First-principles data

With PBE, we obtain for Ga2Al5P2As5 [R3m] (-1.5% uniaxial strain along [1-100]) an a of 3.970 Å, a unit-cell parameter c of 68.90 Å, a mass density of 3.729 g cm⁻³, a ⟨dNN⟩ of 2.431 Å, a shortest Al–neighbor distance in the first coordination shell of 2.387 Å and a maximum distance from Al to its first-shell neighbors of 2.480 Å.

Calculations on Al3Sn [I4/mmm] with PBEsol yield a formation enthalpy of 0.1 eV per atom.